DFT results

compound; space group; case; theory; remark; r²SCAN co-adsorption energy of adjacent NH3 fragments [eV]
N4 Pr2 Ta1 Tb1; C2/c, no. 15; (20-1) surface plane; r2SCAN meta-GGA; on (20−1), N next to Pr, H to N; -1.22
Ge13 Li3 Mg22 Ti1; R3, no. 146; (0001) surface plane; r2SCAN meta-GGA; on the Mg12Ti side of (0001), N next to Ti, H to Ge; -1.25
As1 Sc1; P63/mmc, no. 194; (10-10) surface plane; r2SCAN meta-GGA; on (10−10), N next to Sc, H to As; -0.18
HfTi3C3N; P21/m; (101) surface; r2SCAN meta-GGA; on (101), N next to Hf, H to C; -0.82
Mn4 Nb2 Si5; Ibam, no. 72; (011) surface plane; r2SCAN meta-GGA; on (011), N next to Nb, H to Mn and Nb; -1.53